* InGaZnO₄ in a low-density amorphous state at 5.53 g/cm³, O atom (neighbours Ga at 1.85 Å (which has 4 O), In at 2.11 Å (4 O), In at 2.12 Å (5 O); 3.86 Å from the defect) at an O vacancy holding one H (charge +1; as H on metal; the missing O was bonded to 2 In and 1 Ga; nearest metals In at 2.0 Å, In at 2.2 Å, Ga at 2.9 Å, Ga at 3.1 Å and Zn at 3.2 Å): r2SCAN ΔSCF (remark: not checked against measurements; a learned potential made the glass; without the cell's charged background, about 0.2 eV higher per unit of positive charge) core-level O 1s binding-energy shift (relative to its element's mean in the defect-free film) 0.10 eV
* Ru(EtCp)(dmpd) adsorbed on Ru(10-15), dmpd: 2,4-dimethylpentadienyl: optB88-vdW//rev-vdW-DF2 (remark: the same calculation in rev-vdW-DF2 missed its lab check) adsorption energy (negative if bound) -4.17 eV, formation energy (against Ru(s), CH4(g) and H2(g)) 9.91 eV
* low quartz (SiO₂), Ir on the Si site (IrSi): r2SCAN meta-GGA (remark: this charge state isn't settled) distance from the Ir atom to its nearest neighbour, O (charge -3) 1.90 Å, displacement of the Ir atom from the lattice site (charge -3) 0.82 Å
* the gas-phase dissociative ionization e⁻ + SiMeCl3 → SiCl3⁺ + CH3 + 2 e⁻: B2GP-PLYP-D3(BJ)//ωB97X-D3(BJ) (remark: not checked against measurements) thermochemical threshold energy at 0 K 11.76 eV
* monoclinic ZrO₂, S on the O site (SO), charge-state-specific ground-state geometry: HSEsol (remark: not checked against measurements) transition level above valence band (+2/0) 2.17 eV, pressure coefficient of the transition level's height above the valence band (+2/0) -12 meV/GPa, pressure coefficient of the transition level's depth below the conduction band (+2/0) 18 meV/GPa
* amorphous HfO2 with 6.7 OH per nm², reaction O-H* + Hf(OtBu)4 → O-Hf(OtBu)3* + tBuOH (Hf(OtBu)4 = tetrakis(tert-butoxo)hafnium) at a full inhibitor layer of trimethoxy(propyl)silane (bound by Si(nPr)(OMe)3 + H* → SiC5H13O2* + CH4O; 2.5 per nm²), 1.19 nm² cell: rev-vdW-DF2//r2SCAN+rVV10 (remark: not checked against measurements; crowded by its periodic images; from a constrained structure, not a true saddle; one patch of a glass that a learned potential made) activation barrier (from the adsorbed state) 4.83 eV
* reaction 7 AlH3(N(CH3)3)(g) + Ta(CH3)3Cl2(g) → Al3Ta(s) + 3 AlH2(CH3)(g) + AlHCl2(g) + 7 N(CH3)3(g) + 7 H2(g): CCSD(T) with measured sublimation enthalpies and rev-vdW-DF2's formation energy of the solid reaction enthalpy at 298 K 1.21 eV
* isolated system of one neutral iron atom and one neutral indium atom, lowest-energy state found, classical scattering from the repulsive branch, In incident on Fe at rest, as a function of laboratory energy: scalar-relativistic r2SCAN (remark: not checked against measurements) nuclear stopping cross section (at 306 eV) 591 eV Å², nuclear stopping cross section (at 917 eV) 1090 eV Å², nuclear stopping cross section (at 3056 eV) 1930 eV Å², nuclear stopping cross section (at 9168 eV) 3110 eV Å²